Computed values

Ra2CuPoO6 (space group Fm-3m), Po_Cu[0] center, periodic cell with 40 atoms
functional: DFT-r2SCAN
remark: doubtful: the result may have an error that comes from the set-up or the analysis
avg. 1NN radial relaxation around the defect (+ outward, − inward): 0.020 Å

O1-nickel(IV) oxide (space group P-3m1)
functional: HLE16
median of the optical transition energies: 2.252 eV